Computed values

Within PBE+D3(BJ), Bi2SbTe3 (space group P3m1) is found to have a lattice parameter a of 4.381 angstrom, a unit cell dimension c of 23.69 angstrom, a D_calc of 7.780 g cm⁻³, an average nearest-neighbor distance of 3.075 angstrom, a shortest Te nearest-neighbour distance of 3.016 angstrom and a first-shell Te bond distance (max.) of 3.419 angstrom.
Within DFT-r2SCAN, HfTiVN3 (space group P3m1) is found to have a D(E) averaged from about 0.2 eV below to about 0.2 eV above EF of 0.472 states/eV per atom.
monoclinic TaW3S7Te (space group Cm) was studied in DFT-PBEsol (remark: doubtful: it includes the strain energy of another functional's geometry), where its formation enthalpy equals -0.86 eV per atom.
orthorhombic InGaAsSb (space group Pmm2) ((001) in-plane biaxial strain of +2.4%, no out-of-plane cell relaxation) was studied in PET-MAD-S 1.6 (machine-learned potential) (remark: without LO-TO splitting), where its highest phonon wavenumber at q = 0 (without LO–TO splitting) equals 213 cm-1.